First-principles data

crystal, system, functional, remark, "number of contacts from film Sc to electrode Zr, normalized by interface area [per nm²]", shortest contact distance between film Sc and electrode Zr atoms [Å], ⟨d⟩ of Sc(film)–Zr(electrode) contacts [Å]
wurtzite Al0.75Sc0.25N(0001) sandwiched between short-circuited Zr-terminated ZrB2(0001) electrodes, "8 cation planes thick, ordered alloy with zigzag chains of the rarer cation, AlB2-type ZrB2 strained to fit the film, abrupt single-domain model, at the interface that the polarization points toward", r2SCAN+rVV10, not checked against measurements, 8.4, 3.23, 3.23
a shorted capacitor of wurtzite Al0.67Sc0.33N (0001) between N-ended ZrN(111) electrodes, "8 cation planes thick, ordered alloy with zigzag chains of the rarer cation, rock-salt ZrN strained to fit the film, abrupt single-domain model, at the interface that the polarization points away from", r2SCAN+rVV10, not checked against measurements; an electrode reconstructed, 7.2, 3.36, 3.36
wurtzite Al0.67Sc0.33N(0001) sandwiched between short-circuited Zr-terminated ZrB2(0001) electrodes, "8 cation planes thick, ordered alloy with zigzag chains of the rarer cation, AlB2-type ZrB2 strained to fit the film, abrupt single-domain model, at the interface that the polarization points toward", r2SCAN+rVV10, not checked against measurements, 10.9, 3.26, 3.26